gaseous BCl2(hfac)⁻, doublet, anion of: dichloro(hexafluoroacetylacetonato)borane / ωB97X-D3(BJ) / maximum Hirshfeld spin population on a single Cl atom 0.01 / stockholder spin population of the hfac ligand 0.97
amorphous Ga-Zn-O with Ga:Zn = 2:1, O atom (bonded to 3 Ga; 2.84 Å from the defect) at an O vacancy holding one H (charge -1; as H on metal; the missing O was bonded to 2 Ga and 1 Zn; nearest metals Ga at 1.4 Å, Zn at 1.8 Å, Ga at 2.2 Å, Ga at 3.1 Å and Ga at 3.2 Å) / LAK on r²SCAN geometries (remark: such values missed their lab check; a learned potential made the glass; metals trap two of the electrons) / ¹⁷O quadrupole coupling C_Q (eQV_zz/h) 5.89 MHz
α-cristobalite SiO2(101) with 4.9 single silanols per nm², band of the C-C stretch of CH3 bonded to C (one mode per cell) at the reacting site after the step O-SiMe3* + ZnEt2 → O-ZnEt* + SiMe3Et (earlier: SiMe3(NMe2) binds at O-H and loses NMe2 as HNMe2), 1.6 nm² cell / rev-vdW-DF2 (remark: the product may have lower forms) / d_avg of the bonds involved in the stretching mode 1.537 Å
the reaction Ni(Me-amd)2* → Ni(Me-amd)* + Me-amd* on Al/Ni-terminated NiAl(110) precovered with 2.4 Me-amd per nm², 1.64 nm² cell, Me-amd: N,N'-dimethylacetamidinate / r²SCAN+rVV10//rev-vdW-DF2 (remark: the same calculation in rev-vdW-DF2 missed its lab check on clean surfaces' barriers; the barrier may be far too high, as the path may not begin at the reactant's lowest pose; the saddle has no imaginary mode on a rigid slab; it binds differently on the clean surface) / transition-state destabilisation relative to the clean surface, both energies referenced to the gas (positive = less stable) 1.64 eV
V_O–N complex near the a-SiO₂/β-Ga₂O₃(2̄01) interface, 1.0 Å on the β-Ga₂O₃ side of interface 1 / HSE06 (remark: one site in one model; includes a wider rearrangement of the stack; not checked against measurements) / binding energy with respect to atomic N (positive = exothermic binding), q = +2 → +2 1.74 eV / binding energy with respect to atomic N (positive = exothermic binding), q = +1 → +1 3.90 eV
pristine W(110), ordered monolayer of the thiol C6H6S (R-SH → RS* + ½ H2, R = phenyl) / r²SCAN+rVV10 on rev-vdW-DF2 geometries (remark: this kind of calculation missed its lab check; at one density or more, a ring has leant over, and binds through its carbons) / grafting density σ with minimum energy per molecule (σ = 3.54, 4.04 or 4.72) 4.04 molecules/nm²
beta-Ga₂O₃ (C2/m, #12), substitutional Li impurity at the Ga site, charge -1, spin 1/2, on the Ga site with 4 O at a mean 1.84 Å, about Cs symmetry, nucleus: Ga with 4 O at 1.78 to 1.88 Å, 3.48 Å from the atom with the most spin, mean of 2 alike / DD-PBE0 on HSE06 geometries / net spin within the atom's Voronoi cell 0.000 electrons
Ge(001)-(2×1) surface terminated with hydrogen except at the reaction site, band of the antisymmetric deformation of GeH3 bonded to Ge (2 modes per cell) at the reacting site before the step GeH3* → GeH* + H2(g) (at the two atoms of one dimer (Ge-GeH3 and Ge-H)), lateral cell size 2.6 nm² / r²SCAN+rVV10 (remark: not checked against measurements) / IR band intensity per simulation cell (electric field along the surface normal) 0.8 km/mol
an extra Na atom in amorphous HfSiO4, Fermi level at mid-gap / HSE06 on r²SCAN geometries (remark: not checked against measurements; a learned potential made the glass) / q of the most stable charge state 1 e
amorphous InGaZnO₄ surface with 6.9 OH groups per nm², band of the O-H stretch of OH bonded to Ga (one mode per cell) at the reacting site before the step O-H* + TiCl4 → O-TiCl3* + HCl, lateral cell size 1.2 nm² / rev-vdW-DF2 (remark: one small patch, and a learned potential made the glass) / d_avg of the bonds involved in the stretching mode 0.973 Å
ZrO₂:Mg,Nb (6.25 and 12.5 cat%, respectively) in the monoclinic P21/c phase, zero pressure, one Zr₂₆Nb₄Mg₂O₆₄ SQS / HSE06 (remark: not checked against measurements) / ⟨ε_∞⟩ 4.58
NiSi (Pnma, #62), H-O pair (interstitial H and O off-centre on a vacant Ni site), MnP structure type, 96 lattice sites, pair separation 2.02 Å, no common host nearest neighbours, H with 1 Ni and 2 Si nearest neighbours, O with 3 Si nearest neighbours / RPBE on rescaled r²SCAN geometries (remark: not checked against measurements; may include binding to the vacancy beside O) / E_bind (> 0 attractive, < 0 repulsive) 0.394 eV
interstitial O atom in the vicinity of the a-Al₂O₃/a-In₃GaZn₂O₈ interface, 2.7 Å into the amorphous In3GaZn2O8 from interface 1, bonded to 1 In + 1 O + 1 Zn at charge +1, bonded to 2 Ga + 1 In at charge -2 / HSE06 (remark: one site in one model) / spin-only total magnetic moment of the supercell, charge state -1 1 μ_B / distance from the O atom to its nearest bonded neighbor, Ga, in the -1 charge state 1.972 Å / intrinsic atomic orbital (IAO) partial charge of O in charge state -1 -0.71 e / Hirshfeld spin on the main spin-bearing atom, O, q = -1 0.51 μ_B
a single Fe adatom on Mo(110), with half a layer of O in threefold hollows (2×1), including any reaction with the surface / r²SCAN+rVV10 (remark: this method missed its lab check; it reacts with the surface, and a lower structure may well be missing) / binding energy relative to the free atom (positive = bound) 3.36 eV
rutile (TiO₂), substitutional Cr impurity at the Ti site, charge +1, spin 1/2, about C1 symmetry, nucleus: Ti with 6 O at 1.90 to 2.01 Å, 2.94 Å from the atom with the most spin / r²SCAN on HSE06 geometries (remark: not checked against measurements) / quadrupole coupling constant eQV_zz/h for titanium-47 -24.4 MHz
N₂H₄* decomposition to 2 NH₂* on the acetylacetonate-covered Ir(111) surface (1.9 ligands/nm²), 1.61 nm² cell, acac: acetylacetonate / r²SCAN+rVV10//rev-vdW-DF2 (remark: the same calculation in rev-vdW-DF2 missed its lab check on clean surfaces' barriers; any barrier to entering the layer is left out) / E_a,app (from the gas-phase reactant) -1.55 eV
Co (Fm-3m), Mn-C pair (Mn on Co's site and interstitial C), 108-site supercell, 1.95 Å apart, sharing 4 host neighbours, C beside 5 Co, antiparallel moments / r2SCAN / change in total relaxation volume on association of the two defects 0.4 Å^3 / maximum host-atom displacement 0.15 Å / Mn Bader charge 0.61 e / shortest Mn-Co interatomic distance 2.48 Å / off-center displacement of Mn 0.10 Å / C Bader charge -1.03 e
a free-standing (100) film of 8 cation layers cut from tetragonal (P42/nmc) ZrO2, indexed on a 3.6 × 3.6 × 5.2 Å cell, with 3 × (O added as a peroxide) on each face per 37 Å² cell / r²SCAN+rVV10 (remark: not checked against measurements; it may have no barrier to the lower form; only metastable) / energy relative to the most stable structure found for this film 49 meV per cation / magnitude of the vacuum-level offset between the two faces 0.40 eV
bare Ni(111), etch step SF6(g) → 3 F (each on 1 Ni) + SF3 (near the surface, with no covalent bond to it), where the SF3 is held as a cation (SF6 breaking its S-F bond), 0.83 nm² cell / transition-state theory on RPBE//r²SCAN+rVV10 (remark: not checked against measurements) / log10 of the reaction rate per free site (s⁻¹) from the gas at 1 Torr and 25 °C -9.7 / log10 of the reaction rate per free site (s⁻¹) from the gas at 1 Torr and 250 °C -3.9 / log10 of the reaction rate per free site (s⁻¹) from the gas at 1 Torr and 600 °C -0.5
ferroelectric orthorhombic HfO₂, complex formed by a substitutional Si impurity at the Hf site and a substitutional N impurity at the O site, charge -1, at a 4-fold site of O, C1 symmetry, local vibrational mode: the highest of 3 / r2SCAN (remark: its lab check passed, but had no case like this; the structure may be metastable in r2SCAN) / mode frequency (harmonic) 883 1/cm / harmonic frequency with the defect's ²⁸Si replaced by ³⁰Si 881 1/cm / harmonic vibrational frequency with the defect's ¹⁴N replaced by ¹⁵N 875 1/cm / harmonic wavenumber after ¹⁶O → ¹⁸O isotopic substitution of one oxygen atom 1.68 Å from the defect's silicon 862 1/cm
4H-SiC, complex formed by interstitial H and a substitutional P impurity at the C site, C k-site, spin moment 0 μB at q = +2, 1 μB at q = +1, not the ground-state structure at q = +1 but a metastable one / HISS (remark: one charge is never the lowest (negative U); it has rearranged away from the named sites; the pair isn't bound at some charges; from an extrapolated curve; such barriers missed their lab check, and real ones can be far lower) / E_b,n (classical, CC diagram, q = +2 before capture) 0.01 eV / Marcus activation energy for electron capture by the defect in charge state +2 0.00 eV
reactant complex of the gas-phase protolysis Ta((CH3)3CN)(N(CH3)2)3 + H2O2 → Ta((CH3)3CN)(N(CH3)2)2(OOH) + HN(CH3)2, multiplicity = 1 / r²SCAN-D4//ωB97X-D3(BJ) (remark: not checked against measurements) / ΔH(298 K) relative to separated reactants -42.3 kJ/mol
a shorted capacitor of polar (Pca21) Hf0.5Zr0.5O2 (001) between O-ended RuO2(100) electrodes, 8 cation planes thick, ordered alloy, rutile RuO2 strained to fit the film, abrupt single-domain model, polarization counted from cubic fluorite, with 1 O removed for each outermost cation at its top interface, polarized away from the top interface, planes counted from the interface that the polarization points away from / r²SCAN+rVV10 (remark: not checked against measurements; an electrode reconstructed) / mean net Bader charge on the cations of cation layer 1 2.57 e / mean net Bader charge on the cations of cation layer 2 2.67 e / mean net Bader charge on the cations of cation layer 3 2.67 e / mean net Bader charge on the cations of cation layer 4 2.67 e / mean net Bader charge on the cations of cation layer 5 2.67 e / mean net Bader charge on the cations of cation layer 6 2.67 e
a-Si₃N₄ (NH₂ areal density = 4.3 nm⁻², NH areal density = 4.3 nm⁻²), etch step (*N)2(*NH)Si(OH) + H2O(g) + H2O(g) → (*N)(*NH)Si(OH)2 + *NH + H2O(g) (H2O breaking the Si-N back bond (to *N), with a second H2O as the proton's relay), Si site with initial bond lengths Si-O 1.64 Å and Si-N 1.71, 1.79, 1.86 Å, breaking the 1.86 Å bond, 1.16 nm² cell / HSE06-D3(BJ)//r²SCAN+rVV10 (remark: its edge-sharing tetrahedra may be unusually reactive; one patch of a glass that a learned potential made; one site of one small amorphous model; the surface is metastable, as it has a lower form) / calculated thin-slab E_gap incl. surface states after reaction and desorption of any volatile product 4.42 eV / E_HOMO − E_vac of the slab (after the step, any gaseous product desorbed) -5.29 eV / vacuum-referenced energy of the slab's lowest unoccupied state after reaction and desorption of any volatile product -0.87 eV
TaC (Fm-3m), Re on Ta's site / r2SCAN / Re Bader charge 1.12 e / Re magnetic moment 0 μ_B / relaxation volume -1.7 Å^3 / shortest Re-C interatomic distance 2.18 Å
diamond cubic Si, complex formed by a substitutional Te impurity and a substitutional Au impurity, lowest formation energy configuration for each q / r2SCAN (remark: the spin is unsure) / lowest of the three principal elastic dipole components, charge +1, Fermi level pinned to the VBM (positive = lattice dilation) -0.3 eV / middle principal elastic dipole moment at charge +1, Fermi level at VBM (sign convention: positive expands the crystal) 14.2 eV / maximum eigenvalue of the elastic dipole tensor P_ij for q = +1 and E_F = E_VBM (positive = expansive) 15.7 eV
wurtzite GaN (P6₃mc, #186), complex formed by a substitutional Mg impurity at the Ga site and a substitutional Fe impurity at the Ga site, charge 0, spin 2, about Cs symmetry, nucleus: Ga with 4 N at 1.91 to 1.98 Å, 3.21 Å from the atom with the most spin, mean of 2 alike / HSE06 (remark: the sign means little, as η is near 1) / C_Q(⁶⁹Ga) 11.9 MHz / EFG asymmetry parameter η 0.98
Y,W-codoped polar orthorhombic ZrO₂ (Pca2₁) with 6.25% Y and 3.12% W on the cation sites, cell and ions relaxed to zero stress, single Zr₂₉Y₂WO₆₄ SQS cell, single-domain state, 1 along the long axis, 3 along P measured from the fluorite phase / r2SCAN (remark: not checked against measurements) / C11 320 GPa / C22 369 GPa / C33 366 GPa / C23 119 GPa / C13 92 GPa / C12 120 GPa
zinc-blende InP, complex formed by a P antisite on the In site and a substitutional Cd impurity at the In site, charge +1, Cs symmetry, local vibrational mode: the 6th highest of 9 found about its light atoms, mostly of atoms other than the defect's P, in a phonon gap / r2SCAN (remark: its lab check passed, but had no case like this; further local modes may be missing) / mode frequency (harmonic) 253 1/cm
ordered Hf₀.₅Zr₀.₅O₂ (Pc, #7), complex formed by a substitutional Sc impurity at the Hf site and a substitutional F impurity at the O site, polar orthorhombic phase, Hf and Zr in alternate (001) planes, charge -1, spin 1/2, on the O site with 2 Hf and 1 Zr at a mean 2.11 Å, about C1 symmetry, nucleus: Zr with 7 O at 2.02 to 2.30 Å, 3.52 Å from the atom with the most spin / r²SCAN on HSE06 geometries (remark: hardly checked against measurements for such a metal; the orbital term is left out, and may be large; the isotropic part lacks core polarization; in a test radical the isotropic part was over 25% off the all-electron value) / Zr-91 spin-dipolar hyperfine constant A_dip (A∥ = A_iso + 2A_dip) 0.50 MHz
restructured form of amorphous Al₂O₃ with F, one impact of a neutral 15 eV Ar atom, θ = 0°, impact point 0.1 Å from the uppermost Al atom, impact parameter 0.84 Å to an F at +1.3 Å and 0.10 Å to an Al at 0 Å relative to the top, T_s = 0 K, depth positive below the highest host atom, negative above / r²SCAN molecular dynamics (remark: one trajectory, not a mean; a learned potential made the glass) / rise in potential energy 53.5 fs into the simulation 6.30 eV / rise in potential energy 85.4 fs into the simulation 7.65 eV / rise in potential energy 121.3 fs into the simulation 8.72 eV / rise in potential energy 151.6 fs into the simulation 7.87 eV / rise in potential energy 183.2 fs into the simulation 7.44 eV / rise in potential energy 225.2 fs into the simulation 6.41 eV
ordered Mg₀.₅Zn₀.₅Se (P4̄m2, #115), substitutional Si impurity at the Se site, chemically ordered alloy / r²SCAN+rVV10 (remark: the spin is unsure; this charge state isn't settled) / μ_Si in the PAW sphere at defect charge state q = -1 0.23 μ_B